{"compound": "W7Cr2V3", "space_group": "Immm, no. 71", "method": "LDA", "remark": "doubtful: it includes the strain energy of another functional's geometry", "mixing enthalpy with respect to Fm-3m VW3 and Fm-3m VCr3 [meV per atom]": 39.01}